First-principles data

According to MS2, TiAl2PbO6 in No. 164 (on the lattice of PbAl2SiO6) (remark: doubtful) has a DOS near E_F (about ±0.2 eV) of 0.189 states/eV per atom.

At the DFT (PBEsol) level, HfMg2 in Fd-3m shows a DOS near E_F (about ±0.2 eV) of 1.610 states/eV per atom.

According to LAK, TiHfN in No. 65 (-1.5% biaxial strain in the (001) plane) has a DOS near E_F (about ±0.2 eV) of 0.408 states/eV per atom.

According to DFT (PBE), AlW in No. 65 has a DOS near E_F (about ±0.2 eV) of 0.463 states/eV per atom and a mean Fermi speed of 6.780 10⁵ m/s.

At the DFT (PBE) level, TiSSe in No. 164 (on the lattice of ZrSSe) (remark: doubtful) shows a DOS near E_F (about ±0.2 eV) of 0.207 states/eV per atom.

According to DFT-LDA, GaAuSSe in No. 8 (remark: doubtful) has a DOS near E_F (about ±0.2 eV) of 0.242 states/eV per atom.

According to DFT (PBEsol), Ni2PdPt in No. 160 (on the lattice of FePdNi2) has a DOS near E_F (about ±0.2 eV) of 1.467 states/eV per atom, a mean Fermi speed of 2.937 10⁵ m/s, an electron spin polarization in an energy window around E_F of -57.37 % and a largest local spin magnetic moment μ_spin of 0.731 Bohr magnetons.

According to DFT (PBE), SrGe2Si2 in P-3m1 has a DOS near E_F (about ±0.2 eV) of 0.234 states/eV per atom.

According to DFT (PBE), Al2PtTi in No. 225 has a DOS near E_F (about ±0.2 eV) of 0.679 states/eV per atom, a mean Fermi speed of 2.913 10⁵ m/s, an electron spin polarization in an energy window around E_F of 64.30 %, a G_H of 53.67 GPa, a VRH Young's modulus of 142.8 GPa and an elastic stiffness c11 of 182.9 GPa.

According to r2SCAN meta-GGA, ZrHfN2 in No. 123 (-3% biaxial strain in the (001) plane) has a DOS near E_F (about ±0.2 eV) of 0.284 states/eV per atom and a mean Fermi speed of 10.59 10⁵ m/s.

At the DFT (PBEsol) level, MoWN2 in No. 156 shows a DOS near E_F (about ±0.2 eV) of 0.338 states/eV per atom.

According to r2SCAN+SOC, GaInNSb in No. 26 (+2% uniaxial strain along [001]) has a DOS near E_F (about ±0.2 eV) of 0.097 states/eV per atom and a uniaxial stress (+ tensile, − compressive) of 2.620 GPa.

At the DFT (PBEsol) level, MoGeC2 in No. 156 shows a DOS near E_F (about ±0.2 eV) of 0.422 states/eV per atom.

According to DFT-LDA, VS in No. 187 has a DOS near E_F (about ±0.2 eV) of 0.692 states/eV per atom and a mean Fermi speed of 3.724 10⁵ m/s.

At the DFT-LDA level, Fe2Co3Pt3 in P4mm (-1% uniaxial strain along [100]) shows a DOS near E_F (about ±0.2 eV) of 0.886 states/eV per atom, an electron spin polarization in an energy window around E_F of -26.67 % and a largest local spin magnetic moment μ_spin of 2.920 Bohr magnetons.

According to DFT (PBE), Ti4C3N in No. 221 (+1.5% uniaxial strain along [001]) has a DOS near E_F (about ±0.2 eV) of 0.222 states/eV per atom.

According to DFT (PBEsol), Pt3FeZr2 in No. 166 (remark: doubtful) has a DOS near E_F (about ±0.2 eV) of 1.025 states/eV per atom.

At the DFT-LDA level, TlZnScC2 in No. 115 (at 10 GPa) (remark: doubtful) shows a DOS near E_F (about ±0.2 eV) of 0.108 states/eV per atom.

At the r2SCAN meta-GGA level, CuCoNb in No. 74 (-1.2% uniaxial strain along [001]) shows a DOS near E_F (about ±0.2 eV) of 0.921 states/eV per atom, an electron spin polarization in an energy window around E_F of -0.56 %, a largest local spin magnetic moment μ_spin of 1.706 Bohr magnetons, an E_strain of 0.715 meV/atom and a uniaxial stress (+ tensile, − compressive) of -1.438 GPa.

According to DFT (PBE), Ag2Cu2Al in Immm (-2.4% biaxial strain in the (100) plane) has a DOS near E_F (about ±0.2 eV) of 0.282 states/eV per atom, an E_strain of 7.608 meV/atom and an avg. in-plane stress (+ = tension) of -3.262 GPa.

At the r2SCAN+SOC level, In7NaK in No. 156 shows a DOS near E_F (about ±0.2 eV) of 0.428 states/eV per atom.

According to DFT (PBEsol), Hf2Zr2CN3 in R-3m has a DOS near E_F (about ±0.2 eV) of 0.289 states/eV per atom.

At the optB88-vdW level, AuCdSn2 in P-6m2 (+1.2% uniaxial strain along [11-20]) shows a DOS near E_F (about ±0.2 eV) of 0.470 states/eV per atom.

According to DFT (PBE), TaZrSi4 in No. 22 (+2% uniaxial strain along [001]) has a DOS near E_F (about ±0.2 eV) of 0.238 states/eV per atom, an E_strain of 6.438 meV/atom and a uniaxial stress (+ tensile, − compressive) of 6.489 GPa.